First-principles data

pair of neutral C and Ag atoms in vacuum, lowest-lying state found, measured from the free-atom dissociation limit
functional: scalar-relativistic LDA
remark: not checked against measurements
interaction potential at an internuclear distance of 0.15 Å: 9278.4 eV
interaction potential at an internuclear distance of 0.2 Å: 5459.6 eV
interaction potential at an internuclear distance of 0.25 Å: 3430.2 eV
interaction potential at an internuclear distance of 0.3 Å: 2243.3 eV
interaction potential at an internuclear distance of 0.35 Å: 1527.1 eV
interaction potential at an internuclear distance of 0.4 Å: 1080.9 eV

pair of neutral Cu and Rb atoms in vacuum, lowest-lying state found, measured from the free-atom dissociation limit
functional: scalar-relativistic PBE0
remark: not checked against measurements
interaction potential at an internuclear distance of 0.25 Å: 10878.2 eV
interaction potential at an internuclear distance of 0.3 Å: 7105.6 eV
interaction potential at an internuclear distance of 0.35 Å: 4712.0 eV
interaction potential at an internuclear distance of 0.4 Å: 3276.1 eV
interaction potential at an internuclear distance of 0.45 Å: 2353.7 eV
interaction potential at an internuclear distance of 0.5 Å: 1713.6 eV

an isolated pair of neutral Cs and Hg atoms, lowest electronic state found, relative to the separate atoms
functional: scalar-relativistic PBE0
remark: not checked against measurements
interaction potential at an internuclear distance of 1.5 Å: 48.66 eV
interaction potential at an internuclear distance of 1.6 Å: 33.92 eV
interaction potential at an internuclear distance of 1.8 Å: 17.12 eV
interaction potential at an internuclear distance of 2 Å: 9.081 eV
interaction potential at an internuclear distance of 2.2 Å: 5.034 eV
interaction potential at an internuclear distance of 2.4 Å: 2.890 eV

pair of neutral Mn and Sb atoms in vacuum, lowest-lying state found, measured from the free-atom dissociation limit
functional: scalar-relativistic ωB97M-V
remark: not checked against measurements
interaction potential at an internuclear distance of 2.2 Å: 0.047 eV
interaction potential at an internuclear distance of 2.4 Å: -0.450 eV

pair of neutral N and Xe atoms in vacuum, lowest-lying state found, measured from the free-atom dissociation limit
functional: scalar-relativistic LDA
remark: not checked against measurements
interaction potential at an internuclear distance of 3 Å: -0.085 eV
interaction potential at an internuclear distance of 3.25 Å: -0.081 eV

an isolated pair of neutral Fe and La atoms, lowest electronic state found, relative to the separate atoms
functional: scalar-relativistic r²SCAN
remark: not checked against measurements; r2SCAN's free La atom has a configuration that isn't the lowest in CCSD(T)
interaction potential at an internuclear distance of 1.6 Å: 1.229 eV
interaction potential at an internuclear distance of 1.8 Å: -2.170 eV
interaction potential at an internuclear distance of 2 Å: -3.014 eV

an isolated pair of neutral Y atoms, lowest electronic state found, relative to the separate atoms
functional: scalar-relativistic PBE0
remark: not checked against measurements
interaction potential at an internuclear distance of 0.7 Å: 755.3 eV
interaction potential at an internuclear distance of 0.8 Å: 479.1 eV
interaction potential at an internuclear distance of 0.9 Å: 311.3 eV
interaction potential at an internuclear distance of 1 Å: 204.3 eV
interaction potential at an internuclear distance of 1.1 Å: 135.9 eV
interaction potential at an internuclear distance of 1.2 Å: 90.31 eV

an isolated pair of neutral Cl and Kr atoms, lowest electronic state found, relative to the separate atoms
functional: scalar-relativistic CCSD(T)
remark: not checked against measurements
interaction potential at an internuclear distance of 2.6 Å: 0.304 eV
interaction potential at an internuclear distance of 2.8 Å: 0.124 eV

pair of neutral Ag and Hf atoms in vacuum, lowest-lying state found, measured from the free-atom dissociation limit
functional: scalar-relativistic PBE0
remark: not checked against measurements
interaction potential at an internuclear distance of 0.9 Å: 389.7 eV
interaction potential at an internuclear distance of 1 Å: 237.7 eV

an isolated pair of neutral Sr and Pd atoms, lowest electronic state found, relative to the separate atoms
functional: scalar-relativistic PBE0
remark: not checked against measurements
interaction potential at an internuclear distance of 1.3 Å: 46.04 eV
interaction potential at an internuclear distance of 1.4 Å: 28.46 eV
interaction potential at an internuclear distance of 1.5 Å: 17.18 eV
interaction potential at an internuclear distance of 1.6 Å: 9.946 eV
interaction potential at an internuclear distance of 1.8 Å: 2.395 eV
interaction potential at an internuclear distance of 2 Å: -0.599 eV

pair of neutral K and La atoms in vacuum, lowest-lying state found, measured from the free-atom dissociation limit
functional: scalar-relativistic MP2
remark: not checked against measurements
interaction potential at an internuclear distance of 1 Å: 184.5 eV
interaction potential at an internuclear distance of 1.1 Å: 126.1 eV
interaction potential at an internuclear distance of 1.2 Å: 86.91 eV
interaction potential at an internuclear distance of 1.3 Å: 61.71 eV
interaction potential at an internuclear distance of 1.4 Å: 44.10 eV
interaction potential at an internuclear distance of 1.5 Å: 31.89 eV

pair of neutral Ru and Pd atoms in vacuum, lowest-lying state found, measured from the free-atom dissociation limit
functional: scalar-relativistic PBE0
remark: not checked against measurements
interaction potential at an internuclear distance of 0.35 Å: 8097.7 eV
interaction potential at an internuclear distance of 0.4 Å: 5550.8 eV
interaction potential at an internuclear distance of 0.45 Å: 3943.7 eV
interaction potential at an internuclear distance of 0.5 Å: 2900.6 eV
interaction potential at an internuclear distance of 0.6 Å: 1655.4 eV
interaction potential at an internuclear distance of 0.7 Å: 961.7 eV